DFT results

* MgLaAgSi2 (I-4m2): r2SCAN-L calculated band gap 0.00 eV
* CuGaOTe (P4/nmm): DFT (PBEsol) (remark: without LO-TO splitting) top optical phonon 537 cm⁻¹
* AlSe (aluminum monoselenide), two-dimensional crystal, -2% equibiaxial in-plane strain: MACE-MPA-0 (machine-learned potential) energy relative to the unstrained cell 7.117 meV/atom, mean in-plane stress, positive in tension -2.042 N/m
* IrPd3Ge2Si2 (P4mm): PET-OMat-S (machine-learned potential) shear modulus (Hill average) 38.44 GPa, Young's modulus (Hill average) 106.1 GPa, elastic constant C11 159.2 GPa, elastic constant C12 149.8 GPa, elastic constant C13 120.5 GPa, elastic constant C33 227.7 GPa
* Ti2Mn2Co2AlGe (P-4m2): PET-OMat-S (machine-learned potential) (remark: without LO-TO splitting) top optical phonon 366 cm⁻¹
* C14H8O2 (P21/c): evGW0@r2SCAN calculated smallest direct gap 5.095 eV
* Ru7Al (Fm-3m): revTPSS (remark: doubtful: it includes the strain energy of another functional's geometry) energy of formation 0.03 eV per atom
* Ag3POSe3 (Cm): r2SCAN meta-GGA energy of formation -0.42 eV per atom
* MgPd5Al4 (P4/mmm), ε_biax = -1% in the (100) plane: OFR2 density of states within about 0.2 eV of the Fermi level 0.339 states/eV per atom, mean in-plane stress, positive in tension -1.372 GPa
* In2SeS (P21/m): PET-OMAD-S+D3(BJ) (machine-learned potential) shear modulus (Hill average) 16.85 GPa, Young's modulus (Hill average) 43.52 GPa, Poisson's ratio (Hill average) 0.291
* PtPdGeSi (P4mm): DFT (PBEsol) energy of formation -0.51 eV per atom
* C7H9N (C2/c), at 6 GPa: PET-MAD-S 1.6+D3(BJ) (machine-learned potential) (remark: without LO-TO splitting) top optical phonon 3202 cm⁻¹
* AgCuZnSiTe4 (I-4): DFT (PBEsol) bulk modulus 53 GPa
* MgMn2Pt9 (P4/mmm): SOGGA (remark: doubtful: it includes the strain energy of another functional's geometry) energy of formation -0.40 eV per atom
* TiMo (Pmmn): EAM (force field) shear modulus (Hill average) 70.29 GPa, Young's modulus (Hill average) 184.8 GPa, Poisson's ratio (Hill average) 0.314, longitudinal speed of sound in a polycrystal 5.990 km/s, transverse speed of sound in a polycrystal 3.118 km/s, elastic Debye temperature 407.9 K
* Pt5Cu (Cmmm): SevenNet-l3i5 (machine-learned potential) bulk modulus 221 GPa